r2SCAN meta-GGA predicts that interstitial H in amorphous In-Ga-Zn-O with an In:Ga:Zn atomic ratio of 2:2:1 (simulation cell of 168 atoms, sample ID 3) (remark: a learned potential made the glass; not checked against measurements) has an E_mean over all O sites − E_min (lowest found), charge state +1 of 0.88 eV and a std. dev. of E over all O sites, charge state +1 of 0.44 eV.